{"formula": "Sc₄As₃S", "sg": "Cmmm", "xc": "DFT (PBEsol)", "Debye temperature from elastic wave velocities [K]": 451.6}
{"formula": "Eu2FeH6", "sg": "Fm-3m", "case": "+0.5% biaxial strain in the (001) plane", "xc": "N12", "mean atomic volume [Å^3/atom]": 10}
{"formula": "Sn₄S₃O₃", "sg": "Cm", "xc": "HISS", "calculated electronic band gap [eV]": 1.7}
{"formula": "LaCu₂GaGe", "sg": "I4mm", "xc": "DFT (PBEsol)", "room-temperature resistivity [uOhm cm]": 14}
{"formula": "NaAg₄Br₅", "sg": "I4/mmm", "case": "constrained to the NaAg₄Cl₅ lattice", "xc": "DFT (PBEsol)", "remark": "without LO-TO splitting", "highest optical phonon frequency at Γ [cm-1]": 232}
{"formula": "Mg₂Hg₄SeS₅", "sg": "Cm", "xc": "r2SCAN meta-GGA", "me* [m_0]": 0.12}
{"formula": "AgLiIn₂Se₄", "sg": "I4̄", "xc": "r2SCAN meta-GGA", "mh* (harmonic average over directions) [m_0]": 0.452}
{"formula": "GaAl₂As₃", "sg": "Immm", "xc": "DFT (PBEsol)", "bulk modulus K [GPa]": 86}